Calculations on the reaction [CH3O]* + Ru(tmm)(CO)3 → [CH3O]Ru(tmm)(CO)2* + CO (Ru(tmm)(CO)3 = tricarbonyl(trimethylenemethane)ruthenium) at a full inhibitor layer of trimethoxy(phenyl)silane (bound by SiPh(OMe)3 → SiC8H11O2* + CH3O*; 1.1 per nm²) on bare TiN(100) slab (10 Pa gas pressure, 1.78 nm² cell) with transition-state theory on optB88-vdW//r2SCAN+rVV10 (remark: not checked against measurements; with estimated vibrations) yield a Arrhenius activation energy of desorption of the gaseous product (250 °C) of 0.67 eV and a log10 of the rate constant of desorption of the gaseous product in s⁻¹ (250 °C) of 9.7.
Calculations on the reaction [C6H6N]* + HfCl4 → Cl* + [C6H6N]HfCl3 at a full inhibitor layer of aniline (bound by aniline + OH* → C6H6N* + H2O; 4.6 per nm²), less one molecule per cell, on (-111) facet of monoclinic HfO2 bearing 2.3 terminal and 2.3 bridging hydroxyl (OH) groups per square nanometer (10 Pa gas pressure, 1.31 nm² cell) with transition-state theory on ωB97M-V//r2SCAN+rVV10 (remark: not checked against measurements; with estimated vibrations) yield a Arrhenius activation energy of desorption of the gaseous product (250 °C) of 1.47 eV and a log10 of the rate constant of desorption of the gaseous product in s⁻¹ (250 °C) of 5.8.
Calculations on the reaction Co(C5H5)* + H2 → CoH* + CpH on methylated amorphous SiO2 (a model of SiOCH), with 2.8 Si-CH3 and 1.4 OH per nm², carrying the product of O-H* + CoCp2 → O-Co(C5H5)* + CpH (10 Pa gas pressure, 1.45 nm² cell) with transition-state theory on HSE06-D3(BJ)//r2SCAN+rVV10 (remark: not checked against measurements; one patch of a glass that a learned potential made; the precursor's own reaction is doubtful; the slab may have a lower form) yield a Arrhenius activation energy of desorption of the gaseous product (250 °C) of 0.93 eV and a log10 of the rate constant of desorption of the gaseous product in s⁻¹ (250 °C) of 9.3.
With transition-state theory on HSE06-D3(BJ)//r2SCAN+rVV10, we obtain for the reaction N-H* + Si(NCO)4 → N-Si(NCO)3* + HNCO on a-Si3N4 with 4.3 NH2/nm² and 4.3 NH/nm² (10 Pa gas pressure, 1.16 nm² cell) (remark: not checked against measurements; its edge-sharing tetrahedra may be unusually reactive; one patch of a glass that a learned potential made; the slab has a lower form) a Arrhenius activation energy of desorption of the gaseous product (250 °C) of 0.49 eV and a log10 of the rate constant of desorption of the gaseous product in s⁻¹ (250 °C) of 11.6.
Calculations on the reaction O-H* + InMe3 → O-InMe2* + CH4 (InMe3 = trimethylindium) at a full inhibitor layer of (dimethylamino)trimethylsilane (bound by SiMe3(NMe2) + H* → SiC3H9* + C2H7N; 2.7 per nm²) on a-Al2O3 slab with 7.2 surface OH per nm² (10 Pa gas pressure, 1.11 nm² cell) with transition-state theory on ωB97M-V//r2SCAN+rVV10 (remark: not checked against measurements; one patch of a glass that a learned potential made; the separated products may be too high; the slab has a lower form; with estimated vibrations) yield a Arrhenius activation energy of desorption of the gaseous product (250 °C) of 0.24 eV and a log10 of the rate constant of desorption of the gaseous product in s⁻¹ (250 °C) of 12.4.
With transition-state theory on optB88-vdW//r2SCAN+rVV10, we obtain for the reaction Ru(chd)(CO)2* + H2 → Ru(chd)(CO)2(H2) (which leaves the surface) on amorphous MoO3 with 4.1 OH per nm² (a model of molybdenum's native oxide), carrying the product of Ru(chd)(CO)3 → Ru(chd)(CO)2* + CO (10 Pa gas pressure, 1.46 nm² cell) (remark: not checked against measurements; its electronic state is in doubt; one patch of a glass that a learned potential made; the precursor's own reaction is doubtful) a Arrhenius activation energy of desorption of the gaseous product (250 °C) of 1.14 eV and a log10 of the rate constant of desorption of the gaseous product in s⁻¹ (250 °C) of 5.7.
With transition-state theory on r2SCAN+rVV10, we obtain for the reaction Si-H* + MoOCl4 → Si-MoOCl3* + HCl on Si(110) at 1 ML H coverage (one H on every top-layer Si) (10 Pa gas pressure, 1.25 nm² cell) (remark: not checked against measurements) a Arrhenius activation energy of desorption of the gaseous product (250 °C) of 0.15 eV, a log10 of the prefactor of desorption of the gaseous product in s⁻¹ (250 °C) of 14.1 and a log10 of the rate constant of desorption of the gaseous product in s⁻¹ (250 °C) of 12.7.
Calculations on the reaction C2H5O* + H2 → EtOH + H* at a full inhibitor layer of ethanol (bound by EtOH + OH* → C2H5O* + H2O; 4.7 per nm²) on a-Ta2O5 slab with 4.7 surface OH per nm² (10 Pa gas pressure, 1.27 nm² cell) with transition-state theory on ωB97M-V//r2SCAN+rVV10 (remark: r2SCAN+rVV10 missed its lab check on layers' densities and losses; one patch of a glass that a learned potential made; the slab has a lower form; with estimated vibrations) yield a Arrhenius activation energy of desorption of the gaseous product (250 °C) of 0.64 eV and a log10 of the rate constant of desorption of the gaseous product in s⁻¹ (250 °C) of 11.7.